First-principles data

| Formula | Symmetry | Theory | Result |
|---|---|---|---|
| In₂MoS₂ | P3m1 | GGA-PBEsol | density ρ 6.19 g/cc; total density of states (TDOS) at EF 0.21 per eV per atom |
| Bi₃Cl₄LaO₄ | Amm2 | HSE06 hybrid DFT | calculated band gap 3.63 eV |
| Ni3In2S2 | R-3m | r²SCAN+rVV10 | E_f -0.50 eV atom⁻¹ |
| HgGaBSe4 | Pc | r²SCAN, of the electrons alone, at long wavelengths | birefringence Δn 0.223; refractive index 2.869 |
| ScInS2Cl2 | P2/c | r2SCAN meta-GGA | net magnetic moment μ 0.00 μ_B/atom |
| KN₂Na₂Ni₂ | P4/mbm | r²SCAN+rVV10 | energy width ΔE of the transparent range above the lowest plasmon resonance 0.55 eV; width of the energy window where the principal components of Re ε differ in sign 3.18 eV; CIELAB chroma C*ab 3; L* 69; a* (CIE 1976 L*a*b*) 2; CIELAB b* -3 |
| AgGaCl5 | C2 | r²SCAN+rVV10, from the optical spectrum | Drude plasma energy ħω_p 2.11 eV |
| LaMgCd2 | Fm-3m | r2SCAN meta-GGA | ρph(300 K) along the best-conducting direction (r2SCAN) 16.78 uOhm cm; r2SCAN electrical resistivity anisotropy ratio (max/min) 1; r2SCAN electron-phonon resistivity at 77 K in the Ziman approximation 3.46 uOhm cm; temperature coefficient of the phonon-limited resistivity at 300 K in r2SCAN 0.35 % per K; Drude momentum relaxation time at T = 300 K calculated with r²SCAN 12.5 fs; r2SCAN plasma frequency 4.82 eV |
| LiPdCu4 | Cmmm | r2SCAN meta-GGA | E_f -0.13 eV atom⁻¹ |
| AsCsO₂ | Ama2 | r2SCAN meta-GGA | E_f -1.60 eV atom⁻¹ |
| CaLi₂Zn | Fm3̄m | GGA-PBEsol | volume 20.4 Å³/atom |
| As₂CaPd | Cmcm | r²SCAN+rVV10 | calculated band gap 0.00 eV |
| SnCl2F2 | I4/mmm | rev-vdW-DF2 | volume 24.3 Å³/atom |
| PbS₃Zr | Pnma | r2SCAN meta-GGA | electronic dielectric constant 8.44 |
| AgTe₂Y | P3m1 | HSE06 hybrid DFT | E_f -1.12 eV atom⁻¹ |
| Br₂SeZn₂ | I4̄m2 | HSE06+D3 | net magnetic moment μ 0.00 μ_B/atom |